Simulation summary

MACE-MPA-0 (machine-learned potential) run on ZrNbMo2 (space group Fm-3m) (remark: without LO-TO splitting) finished: highest zone-center phonon = 192 cm-1
PET-OMAD-S (machine-learned potential) run on rutile ZnF2 (space group P42/mnm) (remark: without LO-TO splitting) finished: highest zone-center phonon = 501 cm-1 [measured: highest zone-centre phonon = 522 cm⁻¹ (rutile, single crystal, B2g, Raman)]
PET-OMAD-S (machine-learned potential) run on WC-type ZrTe (remark: without LO-TO splitting) finished: highest zone-center phonon = 210 cm-1
GGA-PBEsol run on LiAuSn (space group P63/mmc) (remark: without LO-TO splitting) finished: highest zone-center phonon = 311 cm-1
GGA-PBEsol run on HfNiGe (space group F-43m) (remark: without LO-TO splitting) finished: highest zone-center phonon = 250 cm-1
GGA-PBEsol run on insizwaite (PtBi2) (remark: without LO-TO splitting) finished: highest zone-center phonon = 145 cm-1
PET-OMAD-S (machine-learned potential) run on YRh3C (space group Pm-3m) (remark: without LO-TO splitting) finished: highest zone-center phonon = 365 cm-1
GGA-PBEsol run on TiMoN2 (space group P-6m2) (remark: without LO-TO splitting) finished: highest zone-center phonon = 605 cm-1
MACE-MPA-0 (machine-learned potential) run on B2 PdCu, uniaxially strained by +1% along [110] (remark: without LO-TO splitting) finished: highest zone-center phonon = 199 cm-1
GGA-PBEsol run on zinc-blende AlP (space group F-43m), at 1.5 GPa (remark: without LO-TO splitting) finished: highest zone-center phonon = 444 cm-1 [measured: AlP (F-43m) at ambient pressure: zone-centre TO phonon = 54.6 meV (300 K)]
GGA-PBEsol run on NaCl-type LaSe, biaxially strained by +1% in the (001) plane (remark: without LO-TO splitting) finished: highest zone-center phonon = 189 cm-1
GGA-PBEsol run on Pb2Si (space group Fm-3m) (remark: without LO-TO splitting) finished: highest zone-center phonon = 173 cm-1